Computed values

compound; symmetry; case; theory; remark; result
bare monoclinic ZrO2(-111); -; "surface O atom (bonded to 2 Zr, and to Si of the adsorbate; 0.2 Å above the adsorbate-free surface's top heavy atom) beside reacted SiH3Cl (split into SiH3 (on O) and Cl (on Zr)), coverage 0.75 per nm²"; r2SCAN+rVV10; other products may be lower; "d_min(O–Zr) 2.21 Å; distance from O to its farthest bonded Zr neighbor 2.27 Å; length of the O-Si bond to the adsorbed species 1.65 Å"
wurtzite GaN co-doped with Mg (8.33% of cation sites) and Ta (4.17% of cation sites); -; fully relaxed, one Ga42Mg4Ta2N48 SQS, uniform switching through the layered hexagonal (P6_3/mmc) structure; r2SCAN+rVV10; not checked against measurements; "polarization switching barrier 391.1 meV per formula unit; reaction energy of polarization switching, E_final − E_initial, without dopant rearrangement 3.3 meV per formula unit; half the switched polarization along c 130.8 μC/cm2"
cleavage of the silicon–chlorine bond by aqueous F⁻ on a halogen-etched silicon surface modeled as a Si(SiH3)3–Cl cluster; -; 3 additional explicit water molecules, 1 M etchant, associative mechanism; PBE0-D3(BJ)/SMD//B3LYP-D4; "this method missed its lab check; rough, as its top isn't a saddle"; "Gibbs energy of activation at 25 °C taken as the largest increase from the reactants or any preceding minimum 35.8 kJ/mol; log10(k_Eyring/s⁻¹) per bond at 25 °C with 1 mol/L etchant 6.5"
single Zn adatom at a close-packed step of Au(100); -; -; r2SCAN+rVV10; -; "dNN(Au) at the step foot 2.56 Å; q_Bader at the step foot 0.56 e; Hirshfeld local magnetic moment magnitude at the bottom of the step 0.00 Bohr magnetons"
Ge(100)-(2×1), with one OH and one H on each dimer, and every OH on the same side of the row; -; reaction O-H* + SiCl4 → O-SiCl3* + HCl (first ligand exchange), 1.28 nm² cell; transition-state theory on rev-vdW-DF2//r2SCAN+rVV10; r2SCAN+rVV10 missed its lab check on barriers; "common logarithm of the barrier-crossing frequency per free site, in s⁻¹, from the gas at 1 Torr and 100 °C 1.1; common logarithm of the barrier-crossing frequency per free site, in s⁻¹, from the gas at 1 Torr and 200 °C 1.1; common logarithm of the barrier-crossing frequency per free site, in s⁻¹, from the gas at 1 Torr and 300 °C 1.1; common logarithm of the barrier-crossing frequency per free site, in s⁻¹, from the gas at 1 Torr and 400 °C 1.1; log10 k_ads→TS (k in s⁻¹) at 100 °C 7.6; log10 k_ads→TS (k in s⁻¹) at 200 °C 8.8"
NiCl2 surface with (10-14) orientation; -; ligand transfer Cl* + Ga(CH3)3 → CH3* + GaCl(CH3)2, which hands CH3 to a top Ni atom (originally bonded to 5 Cl), 1.44 nm² slab cell; RPBE//r2SCAN+rVV10; "r2SCAN+rVV10 missed its lab check on barriers; a higher saddle may lie on the way; a lower path may exist; its electronic state is in doubt; the product has a lower form; the saddle may be that of another motion"; overall barrier height with desorption, max(Ej − Ei) for state j after state i 0.89 eV
SiHMe3 adsorbed on Si0.5Ge0.5(100), with OH on each dimer's Si and H on its Ge, on alternate sides of the row; -; coverage 0.82 per nm², intact; r2SCAN+rVV10; "one random arrangement of the alloy; at best metastable, as a reacted form is lower in r2SCAN+rVV10"; shortest non-bonded adsorbate C to surface H distance 2.41 Å
amorphous InGaZnO_x (In/Ga/Zn molar ratio 1/4/1); -; "O atom (bonded to 1 In and 2 Ga; to 3 Ga without the defect; 3.79 Å from the defect) at an O vacancy holding one H (charge -1; as H on metal; the missing O was bonded to 1 In, 1 Ga and 2 Zn; nearest metals Zn at 1.9 Å, Zn at 2.0 Å, Ga at 2.2 Å, In at 2.2 Å and Ga at 3.4 Å)"; DFT (r2SCAN); "not checked against measurements; a learned potential made the glass; metals trap two of the electrons, and in HSE06 such forms are almost never as stable as charge +1; includes a lasting rearrangement of the glass; without the cell's charged background, about 0.2 eV higher per unit of positive charge; with the core hole its sign may differ"; "ΔEB(O 1s, initial state) with respect to the pristine-film O average -0.30 eV; initial-state ΔBE(O 1s) vs. the same atom without the defect -0.47 eV"
reaction MoH2Cp2* → MoHCp2* + H* on Mo(110) precovered with 4.6 NH per nm²; -; slab cell with a surface area of 1.75 nm²; r2SCAN+rVV10//rev-vdW-DF2; "the same calculation in rev-vdW-DF2 missed its lab check on clean surfaces' barriers; an adsorbate's ring lies on the surface, and has nearly left its metal"; ETS − EIS, with the adsorbed reactant as initial state 0.15 eV
aqueous-phase reaction between HCl and ZrF3(NH2) forming NH3 and ZrF3Cl; -; un-ionized molecules at 1 M in pure water, without explicit solvation; DLPNO-CCSD(T)/CBS//B3LYP-D4 plus ωB97M-V/SMD solvation; checked against only a few measurements; reaction Gibbs energy ΔrG at 25 °C -89.5 kJ/mol
the product complex of the gas-phase ligand exchange TiHF3 + AlH3 → TiH2F2 + AlH2F; -; singlet; ωB97X-D3(BJ); -; "r_Al–F (bond formed during the reaction) 1.82 Å; Al-F Mayer bond order (bond formed by the reaction) 0.58"
a Si vacancy near the interface of HfO2 on Si(001); -; 8.5 Å into the Si from interface 2, the lower (001) face of Si against HfO2, at a site bonded to 4 Si; TASK; "one site in one model; shallow levels aren't counted; a nearby site is lower; a lower state of another sort isn't counted"; "stable charge state q for EF = EV (Si) 0.00 e; thermodynamically stable charge state for EF at the Si CBM -2 e"
diffusion of the W vacancy along the (103)[010] symmetric tilt grain boundary in C11b WSi2; -; -; RPBE; not checked against measurements; "diffusion barrier along [010] 4.05 eV; diffusion barrier along [-301] 6.46 eV; lowest-direction migration energy relative to bulk -1.69 eV; migration barrier in the easiest direction minus the bulk's, plus the segregation energy -2.47 eV"
gaseous ScH(NMe2)2⁻; -; doublet, anion of: bis(dimethylamido)hydridoscandium; ωB97X-D3(BJ); -; "distance from central Sc to ligand H 1.919 Å; distance from central Sc to ligand N 2.035 Å; smallest ∠(H–Sc–N) 112 deg; widest angle at scandium between Sc–H and Sc–N bonds 113 deg; N–Sc–N valence angle 109 deg"
Ni; Fm-3m; free-standing 0.61 nm diameter [110] nanowire, 7 atoms per repeat, 300 K, current along the wire; r2SCAN on rescaled PBEsol geometries; not checked against measurements; "ballistic Landauer conductance 6.62 G₀; ballistic conductance per unit area 1.71 ×10¹⁵ S/m²; ballistic conductance per area normalized to the bulk value 1.01; conductivity normalised by its bulk value at the same constant τ 1.16; G↑/(G↑ + G↓) in the ballistic limit (↑ = majority spin) 38 %"
Si; Fd-3m; interstitial calcium atom at a 30° Shockley partial dislocation, Burgers vector 1/6⟨112⟩, line along ⟨110⟩, glide plane (111), core structure: glide set, with its core atoms paired along the line, one defect per 15.4 Å of line; HSE06 on r2SCAN geometries; not checked against measurements; "thermodynamically stable defect charge state at the core, midgap Fermi level 2 e; ground-state charge of the defect in bulk material away from the dislocation, EF at the middle of the band gap 2 e; bulk defect level (+2/+1) above Ev 0.92 eV"
zinc-blende CdS; F-43m; Cd-site Bi, μi = μi(pure element) for every species; r2SCAN with HSE06 band edges; not checked against measurements; "formation energy with the Fermi level at midgap 1.26 eV; stable charge state q at midgap EF 1 e"
interstitial H in non-crystalline In-Si oxide of metal ratio In:Si = 14:1; -; q = -1, H attached to an O that binds In at 2.19 Å and 2.25 Å, with the second-nearest O 2.21 Å from H; DFT (r2SCAN); "a learned potential made the glass; this method's wavenumbers just missed their lab check"; "ω(O-H), harmonic stretch 3652 1/cm; r(O–H) 0.969 Å; Bader charge on H 0.55 e"
HfZrO4; Pc; complex of Hf-site Y and Hf-site Ta, polar orthorhombic phase, Hf and Zr in alternate (001) planes, charge +1, spin 1/2, about C1 symmetry, nucleus: O with 2 Hf at 2.06 to 2.11 Å and 1 Zr at 2.18 Å, 2.71 Å from the atom with the most spin; PBEsol on HSE06 geometries; a lower, rearranged state exists; "isotropic ¹⁷O hyperfine constant A_iso -4.89 MHz; anisotropic ¹⁷O hyperfine coupling constant b (A∥ = a + 2b) -12.0 MHz; oxygen-17 quadrupole coupling constant (QCC) 0.77 MHz; atomic spin population (Voronoi partitioning) 0.076 electrons"
IrSi; Pnma; Rh on Ir's site, rich limits set by the pure elements or spontaneous vacancies, ignoring other compounds; DFT (r2SCAN); not checked against measurements; "solution energy of Rh under Ir-rich conditions, relative to bulk Rh -0.29 eV; solution energy of Rh under Si-rich conditions, relative to bulk Rh -1.75 eV"
saddle point for gas-phase formation of Sn(SiHClCH3)(CH3)3 from Sn(CH3)4 and SiHCl by insertion; -; on the S = 0 spin surface; ωB97X-D3(BJ); -; "breaking Sn–C bond length 2.38 Å; Mayer bond index of the breaking Sn···C bond 0.54; forming Sn–Si bond length 2.71 Å; MBO(Sn···Si) for the bond being formed 0.48; forming Si–C bond length 2.33 Å; MBO(Si···C) for the bond being formed 0.58"
silver segregated at the Ru(0001)∥Ta-terminated WC-type TaN(0001) coincidence interface; -; solute at its lowest-energy site, one per 1.01 nm², with TaN strained 2.2% and 2.2% to fit a 16:13 surface-cell match at 13.9° rotation; DFT (r2SCAN); an idealized interface, with no sites tried inside the TaN; "distance from the Ag solute to the nearest Ru atom 2.73 Å; distance from the Ag solute to the nearest Ta atom 2.81 Å; distance from the Ag solute to the nearest N atom 3.71 Å; Q_Bader(Ag solute) -0.39 e; Hirshfeld magnetic moment on the Ag solute atom 0.00 Bohr magnetons; Voronoi atomic volume of segregated Ag 15.1 Å^3"
free-standing (101) slab of tetragonal (P42/nmc) HfO2 with 6 cation layers; -; indexed on a 3.6 × 3.6 × 5.2 Å cell, with 2 H2O taken up on each face, doped with 2 La for Hf and 1 O vacancy per 45 Å² cell, dopants in the second cation layer at the face with the lower vacuum level before doping; r2SCAN on r2SCAN+rVV10 geometries; "the same calculation in r2SCAN+rVV10 missed its lab check; the doped film is only metastable with the dopants in the middle"; dopant segregation energy (mid-film reference, negative when segregation is favored) -0.129 eV per La
(Zn, Zr)-codoped Al0.75Sc0.25N in the rocksalt structure (2.08% and 2.08% of cation sites, respectively); -; fully relaxed Al34Sc12ZrZnN48 supercell, one special quasi-random structure; HSE06 on r2SCAN+rVV10 geometries; the same calculation in r2SCAN+rVV10 missed its lab check; ΔE relative to wurtzite 168.8 meV per formula unit
gas-phase protolysis Ru(C2H5)Cp(CO)2 + PH3 → Ru(C2H5)(PH2)(CO)2 + CpH; -; -; r2SCAN-D4//ωB97X-D3(BJ); the same calculation in ωB97M-V missed its lab check on transition metals' reaction enthalpies; reaction enthalpy ΔHr (298 K) 155.2 kJ/mol
amorphous GaZnO_x (Ga/Zn = 1/2); -; "Zn atom (bonded to 4 O; 3.96 Å from the defect) at interstitial H (charge -1; as a hydroxyl; nearest metals Zn at 2.2 Å, Zn at 2.4 Å, Zn at 2.4 Å, Zn at 2.5 Å and Zn at 2.6 Å)"; HSE06 on r2SCAN geometries; "such values missed their lab check; a learned potential made the glass; metals trap two of the electrons, and in HSE06 such forms are almost never as stable as charge +1; includes a lasting rearrangement of the glass"; ⁶⁷Zn NQCC (C_Q) 27.5 MHz
bixbyite In2O3; Ia-3; Cl on O's site, charge +1, C1 symmetry, atom: the defect's Cl, with 4 In and 4 O as neighbours; PBEsol at r2SCAN's lattice; -; highest single-atom vibrational wavenumber with all other atoms frozen 365 1/cm
α-quartz SiO2; P3_221; complex of Si-site Al and Si-site Al, minimum-energy configuration at every charge state; HSEsol; not checked against measurements; "lowest eigenvalue of the elastic dipole tensor in charge state 0 (positive for lattice expansion) -7.6 eV; middle principal value of the elastic dipole tensor Pij at q = 0 (positive = expands the crystal) 8.8 eV; largest principal value of the elastic dipole tensor in charge state 0 (positive for lattice expansion) 12.2 eV"
N(CH3)2* + SiCl3* formation from SiCl3N(CH3)2* on the (210) plane of HfSi with a terminating Si layer (unit cell edges b < c < a); -; -; optB88-vdW//rev-vdW-DF2; not checked against measurements; ΔrE for separately adsorbed species -1.27 eV
Ru at the Σ3 (111)[1-10] symmetric tilt grain boundary (coherent twin) in fcc Ir; -; substituting for Ir, 1.3 solute atoms per nm²; LAK + Landauer transport; "the same calculation in r2SCAN missed its lab check on pure metals' clean boundaries; the solute hardly binds there; the solute's site lies off the boundary plane; may not be converged"; "increase in resistance-area product over the clean boundary 0.0037 fΩ m²; ASR (area-specific resistance) 0.103 fΩ m²; mean reflection coefficient for electrons 16.1 %; Landauer G/A 1.559 ×10¹⁵ S/m²"
low-density a-InGaZnO4 (ρ = 5.53 g/cm³); -; hydroxyl's O at interstitial H (charge +1); r2SCAN with half a core hole; "such values missed their lab check; a learned potential made the glass; some sites aren't minima in HSE06; some sites include a lasting rearrangement of the glass"; "centre of gravity of the oxygen K-edge X-ray absorption from 528 to 548 eV, with 1 eV broadening and the energy scale set by the measured ZnO peak, largest of 37 site values 540.59 eV; 1σ width of the distribution of O K-edge spectral centroids over 37 absorbing sites 0.23 eV; spectral centroid Ec of the O K-edge absorption over 528–548 eV at 1 eV broadening, calibrated using the measured ZnO peak and averaged over the 7 sites with 1 Ga + 2 Zn coordination 540.20 eV; center of gravity of the O K-edge absorption from 528 to 548 eV (mean of the 6 sites coordinated to 2 In, 1 eV broadening, energy scale calibrated to the measured ZnO peak) 539.91 eV; spectral centroid Ec of the O K-edge absorption over 528–548 eV at 1 eV broadening, calibrated using the measured ZnO peak and averaged over the 5 sites with 2 In + 1 Zn coordination 539.96 eV; center of gravity of the O K-edge absorption from 528 to 548 eV (mean of the 3 sites coordinated to 3 In, 1 eV broadening, energy scale calibrated to the measured ZnO peak) 540.03 eV"
GaN; -; complex of Ga-site Fe and Ga-site Al, spin-polarized, total moment 5 μB at charge state 0 and 4 μB at charge state -1; HISS + one-dimensional multiphonon theory with HSE06 coupling; such values missed their lab check badly, and real capture can be far faster; electron trapping cross-section at 300 K, direct multiphonon mechanism, trap charge 0 before capture 1.3e-18 cm²